r²SCAN+rVV10 gives Cl4 S2 Se8 in P1, no. 1 a frequency shift per unit pressure of the highest Gamma-point phonon of -14.50 cm⁻¹ per GPa, a mode Grüneisen parameter γ_i for the highest zone-centre optical mode of -0.31, a pressure derivative of the highest Raman-active phonon frequency of -14.50 cm⁻¹ per GPa, a minimum Grüneisen parameter of zone-center modes above 50 cm⁻¹ of -0.63, a hydrostatic bulk modulus of 10 GPa and a frequency of the highest optical mode at q = 0 neglecting LO–TO splitting of 464 1/cm.
r²SCAN+rVV10 gives antifluorite dicalcium silicide a frequency shift per unit pressure of the highest Gamma-point phonon of 9.30 cm⁻¹ per GPa, a mode Grüneisen parameter γ_i for the highest zone-centre optical mode of 1.61, a pressure derivative of the highest Raman-active phonon frequency of 5.23 cm⁻¹ per GPa, a minimum Grüneisen parameter of zone-center modes above 50 cm⁻¹ of 1.07, a hydrostatic bulk modulus of 40 GPa and a frequency of the highest optical mode at q = 0 neglecting LO–TO splitting of 230 1/cm.